1. rock-salt tin(II) selenide (space group Fm-3m), (110) face, 6.3 Å film: LDA workfunction 4.36 eV [expt.: SnSe (Pnma): work function 3.9 eV]
2. ordered Cd0.6Hg0.2Zn0.2Te (space group Cm), (010) face, 4.5 Å film: PBE+D3(BJ) (remark: doubtful: it includes the strain energy of another functional's geometry) surface energy γ 0.32 J m⁻²
3. heazlewoodite (nickel subsulphide), under -3% of biaxial strain in the (0001) plane: SCAN electronic density of states near the Fermi level (within about 0.4 eV) 0.439 states/eV per atom
4. Ag2CO3 (space group P21/m), (001) surface, 9.8 Å film: PBEsol average nearest-neighbor distance 1.562 Å, extent of the slab's atomic coordinates along the surface normal 8.713 Å, separation of the closest pair of atoms 1.275 Å
5. InAgAsCl (space group P3m1): r2SCAN theoretical largest energy gap near the Fermi level 0.735 eV, theoretical energy of the lowest unoccupied state relative to the highest occupied state 0.735 eV
6. WC-type niobium mononitride, (11-20) face, 5.9 Å film: vdW-DF workfunction 3.69 eV [expt.: NbN (phase not stated): work function 3.92 eV]
7. ordered In0.5Al0.5P (space group Pmc21), neutral aluminum vacancy, 32-atom cell, from the pure elements: r2SCAN+rVV10 defect formation enthalpy ΔHf 5.63 eV
8. ordered Sb2S1.5Te1.5 (space group Cm): PBEsol electronic density of states near the Fermi level (within about 0.4 eV) 0.299 states/eV per atom
9. Al6CuRu2 (space group C2/m), (100) face, 4.2 Å film: PET-MAD-S 1.6 (machine-learned potential) surface energy γ 1.58 J m⁻²
10. half-Heusler SnAuSc, (110) face, 11.5 Å film: r2SCAN theoretical bandgap energy 0.00 eV
11. ordered SnS1.5Se0.5 (space group Cm), neutral antisite sulfur on the selenium sublattice (site 2 of 2), 24-atom cell, from the pure elements: r2SCAN+rVV10 (remark: doubtful: it includes the strain energy of another functional's geometry) defect formation enthalpy ΔHf -0.25 eV
12. InGaAlP3 (space group Cm), neutral P vacancy (next to 1 Al, 1 Ga and 2 In), 36-atom cell, from the pure elements: PBE defect formation enthalpy ΔHf 2.80 eV